First-principles data

crystal & space group & theory & energy of mixing from Na2Pd3Se4 and Na2Ni3Se4 in the Fmmm structure [meV/atom] \\
\hline
Na2NiPd2Se4 & Fmmm & PBE0 & -0.975 \\